When a two-dimensional structure of NbS2H [R3m, no. 160] (1 layer) is calculated with HSE06+D3, the computed band gap E_g is 3.27 eV.
When the (010) facet of Bi2Te2Se [P2_1/m, no. 11] (8.7 Å film) is calculated with HSE12s (remark: doubtful: the cells may differ in a second way, such as a distortion that only some of them made, so their differences needn't come from the stated change), the VBM depth below vacuum is 5.80 eV.
Measurements on CsH (Fm-3m) find a band gap of 4.4 eV (at zero pressure). When the (110) surface of CsCl-type CsH [Pm-3m] (10.5 Å film) is calculated with HSE06 (remark: doubtful: the cell, or its vacuum, may be too small for this result), the computed band gap E_g is 2.79 eV.
We ran rVV10 on the point defect S_Se (site 1 of 2) in Pd3Se4 [R-3m, no. 166] (1 in 16) and found that its substitution energy is -0.02 eV.
We ran PBEsol on SrCa3AgPd3 [Pmm2, no. 25] and found that its volume per atom is 22.6 Å^3/atom.
We ran r²SCAN on CoPtNiCuAl4 [I4mm, no. 107] and found that its DOS near E_F (about ±0.4 eV) is 0.238 states/eV per atom, its spin polarisation in the vicinity of the Fermi level is 11.89 %, its maximum site-projected spin moment is 1.301 Bohr magnetons and its mixing energy relative to Co2NiCuAl4 and Pt2NiCuAl4 in the P4mm structure is -32.92 meV/atom.
We ran PBEsol on the (101) facet of Ti4NiGe3 [I4/mcm, no. 140] (11.0 Å film) and found that its magnetization M is 0.00 μB/atom.
We ran PBEsol on the (11-20) facet of CaZnGe [P6_3/mmc, no. 194] (6.4 Å film) and found that its electron work function is 4.10 eV.
When the point defect Ag_Zn in zinc molybdate [P2/c, no. 13] (1 in 4) is calculated with TASK, the M_tot per cell is 1.002 Bohr magnetons and the maximum site-projected spin moment is 0.472 Bohr magnetons.
We ran HISS+SOC on the (001) surface of Na4UO5 [I4/m] (6.9 Å film) (remark: doubtful: it includes the strain energy of another functional's geometry) and found that its surface formation energy is 0.56 J m⁻².
We ran PET-OMat-S (machine-learned potential) on Cu substituting for Ag in W4Ag [I4/m] (1 in 5) and found that its substitution energy is -0.63 eV.
When the (010) surface of BaAgSbSe3 [P21/m] (10.6 Å film) is calculated with HISS+SOC, the computed direct band gap is 1.671 eV.
We ran PBEsol on the (001) facet of Rh2AsSb [P2_1/c, no. 14] (8.7 Å film) and found that its computed band gap E_g is 0.00 eV.
We ran r²SCAN on LiScTiRuO6 [P2_1, no. 4] and found that its mean separation ⟨d⟩ between titanium and its 6 closest neighbors is 1.979 angstrom and its mean separation ⟨d⟩ between ruthenium and its 6 closest neighbors is 1.990 angstrom.
We ran r²SCAN on the point defect Pb_Sr in distrontium cuprate [Immm, no. 71] (1 in 10) and found that its DOS near E_F (about ±0.4 eV) is 0.123 states/eV per atom.
We ran MS1 on the (001) facet of Hf2TiN2 [C2/m, no. 12] (22.5 Å film) and found that its DOS near E_F (about ±0.2 eV) is 0.451 states/eV per atom.